Simulation summary

Crystal & Space group & System & Method & Result \\
\hline
Cu$_{3}$VSe$_{2}$Te$_{2}$ & Cmm2 & - & r2SCAN meta-GGA & unit-cell edge length a 8.005 Å; b lattice parameter 8.269 Å; lattice parameter c 5.733 Å \\
MgSc$_{2}$Au & P4/mmm & - & r2SCAN meta-GGA & unit-cell edge length a 4.767 Å; lattice parameter c 3.581 Å \\
CdSiP$_{2}$ chalcopyrite & - & Ni on the Cd site (Ni$_{Cd}$), 1-in-10 replacement & r2SCAN meta-GGA & unit-cell edge length a 5.660 Å; lattice parameter c 10.37 Å; mean dopant–neighbour distance over the 4 closest atoms 2.269 Å; volume change per atom -2.276 % \\
L11 PtCu & - & In on the Pt site (In$_{Pt}$), 1-in-16 replacement & r2SCAN meta-GGA & unit-cell edge length a 2.735 Å; lattice parameter c 12.74 Å; mean dopant–neighbour distance over the 12 closest atoms 2.724 Å; volume change per atom 1.120 % \\
NiTeO & P4/nmm & - & r2SCAN meta-GGA & unit-cell edge length a 3.746 Å; lattice parameter c 7.650 Å \\
1T-SnSe2 & P-3m1 & V substituting for Sn, 25% V & r2SCAN+D3(BJ) & unit-cell edge length a 3.819 Å; lattice parameter c 5.797 Å; mean dopant–neighbour distance over the 6 closest atoms 2.564 Å; volume change per atom -7.015 % \\
ordered In$_{0.25}$Ga$_{0.75}$Te$_{0.75}$Se$_{0.25}$ & P3m1 & Ge on the Ga site (Ge$_{Ga}$) (site 1 of 3), 1-in-12 replacement & r2SCAN+D3(BJ) & unit-cell edge length a 4.061 Å; lattice parameter c 16.96 Å; mean dopant–neighbour distance over the 4 closest atoms 2.645 Å; volume change per atom -0.528 % \\
TaWMo$_{5}$ & I4mm & - & r2SCAN meta-GGA & unit-cell edge length a 3.170 Å; lattice parameter c 22.25 Å \\
LaAuZn$_{2}$Si & Imm2 & - & r2SCAN meta-GGA & unit-cell edge length a 4.259 Å; b lattice parameter 4.290 Å; lattice parameter c 10.59 Å; ρ 8.494 g/cm³; avg. NN distance r$_{NN}$ 2.643 Å; shortest interatomic contact 2.432 Å \\
TaMo$_{2}$ & I4/mmm & Fe on the Mo site (Fe$_{Mo}$), 1-in-18 replacement & r2SCAN meta-GGA & unit-cell edge length a 3.181 Å; lattice parameter c 9.611 Å; mean dopant–neighbour distance over the 8 closest atoms 2.728 Å; volume change per atom -0.627 % \\
Ti$_{2}$Ir$_{2}$Co$_{2}$ZnGa & P$\bar{4}$m2 & W on the Ti site (W$_{Ti}$) (site 2 of 2), 1-in-8 replacement & r2SCAN meta-GGA & unit-cell edge length a 4.243 Å; lattice parameter c 5.990 Å; mean dopant–neighbour distance over the 8 closest atoms 2.576 Å; volume change per atom 0.660 % \\
Pd$_{3}$In$_{7}$ & Im$\bar{3}$m & Au on the Pd site (Au$_{Pd}$), 1-in-12 replacement & r2SCAN meta-GGA & unit-cell edge length a 9.520 Å; mean dopant–neighbour distance over the 9 closest atoms 2.872 Å; volume change per atom 0.644 % \\